First-principles data

Pb5SSe4 (I4/mmm, No. 139) by MACE-MPA-0 (machine-learned potential) -> shear modulus (Hill average) 22.11 GPa, Young's modulus (Hill average) 56.90 GPa, elastic constant C11 72.02 GPa, elastic constant C12 43.49 GPa, elastic constant C13 17.37 GPa, elastic constant C33 99.42 GPa
AlGa2N3 (P3m1, No. 156) by PBEsol -> volume 11 Å³ per atom
C2SiZr (R3m, No. 160), +4.5% biaxial (0001) strain at constant perpendicular cell length by GW (G0W0 from PBEsol) -> calculated smallest direct gap 1.598 eV
Al2SeTe (R3m, No. 160) by PET-OMAD-S+D3(BJ) (machine-learned potential) -> elastic constant C44 4.91 GPa, Poisson's ratio (Hill average) 0.338
cooperite (platinum(II) sulfide), biaxially strained by +0.5% in the (100) plane by PET-OMAD-S (machine-learned potential) (remark: without LO-TO splitting) -> highest zone-center phonon frequency 456 cm⁻¹
O10SbTa3 (Pmm2, No. 25) by PBE -> density 7.655 g/cm³, mean distance to the nearest neighbour 1.940 Å, lattice constant a 3.837 Å, lattice constant b 7.463 Å, lattice constant c 6.245 Å, mean distance from the Sb site to its 5 nearest neighbours 1.964 Å
Al2BiO6Sc (R3, No. 146) by PET-OMat-S (machine-learned potential) (remark: without LO-TO splitting) -> highest zone-center phonon frequency 696 cm⁻¹
TiN (titanium nitride) (P63/mmc, No. 194), uniaxial [11-20] strain of -1% by PBEsol -> lattice constant c 10.51 Å, density 5.385 g/cm³, mean distance to the nearest neighbour 2.113 Å, shortest distance from N to its first shell of neighbours 2.102 Å, longest distance from N to its first shell of neighbours 2.153 Å, mean transverse strain 0.195 % [experimental value: unstrained TiN (face-centred cubic, Fm-3m): density 5.4 g/cm³ (298 K)]
Cl6CsKTe (F-43m, No. 216), uniaxial [110] strain of -2% by PBEsol -> calculated band gap 2.6 eV
zinc-blende ZnSe (F-43m) by PBEsol (remark: doubtful) -> static dielectric constant 10 [experimental value: static permittivity 9.1 (clamped)]
Mn3Ni3AsP2 (P-6), -1.2% biaxial strain in the (0001) plane by SevenNet-0 (machine-learned potential) -> volume 12 Å³ per atom
AuInSb2 (P3m1, No. 156) by PBEsol -> formation energy 0.1 eV per atom
Al2InN5Sc2 (Immm, No. 71) by r²SCAN -> longest distance from Sc to its first shell of neighbours 2.295 Å
CNNbZr (P3m1, No. 156) by PET-OMat-S (machine-learned potential) -> elastic constant C44 90.46 GPa, Poisson's ratio (Hill average) 0.278, longitudinal speed of sound in a polycrystal 7.486 km/s, transverse speed of sound in a polycrystal 4.151 km/s, elastic Debye temperature 604.6 K
O4SiSn (Cmmm, No. 65), uniaxial [001] strain of +0.5% by rigid-ion Morse (force field) -> energy relative to the unstrained cell 0.240 meV/atom, uniaxial stress, positive in tension 1.511 GPa
Sn4Te5Zn (I4/mmm, No. 139) by r²SCAN -> volume 31 Å³ per atom
InBAsSb (R3m) by PET-MAD-S 1.6 (machine-learned potential) -> lowest optical phonon at the zone centre (negative if imaginary) 62.62 cm⁻¹
Cr4LiO8Sb (Imm2, No. 44) by PW91 -> net magnetic moment 0.0 μB per atom
O6Si2Sn (C222, No. 21), under uniaxial strain of +2.4% in the [010] direction, other dimensions fixed by HSE06@PBE -> calculated smallest direct gap 5.040 eV
K3Sb (P63/mmc), +1% biaxial strain in the (0001) plane by HSE06@PBE -> calculated band gap 1.0 eV [experimental value: unstrained K3Sb (α, P63/mmc): band gap 1.1 eV]
Al3AsP2 (P3m1, No. 156), -3.6% biaxial (0001) strain at constant perpendicular cell length by PBEsol -> mean distance to the nearest neighbour 2.331 Å, shortest distance from As to its first shell of neighbours 2.366 Å, longest distance from As to its first shell of neighbours 2.409 Å
Ge4Si3Sn (Pmm2, No. 25), +2% biaxial (001) strain at constant perpendicular cell length by PBE -> lowest optical phonon at the zone centre (negative if imaginary) 60.47 cm⁻¹
TiSiO4 (F-43m) by HSEsol -> calculated smallest direct gap 6.093 eV
GeSe2Zn, 2D slab by LDA (remark: doubtful: it includes the strain energy of another functional's geometry) -> formation energy -0.2 eV per atom